DFT (PBEsol) predicts that Ni1 Pd1 Sc2 in #225 has an energy of formation of -0.68 eV per atom.
DFT (LDA) predicts that ordered AlAs0.75P0.25 in #215 has an energy of formation of -0.50 eV per atom.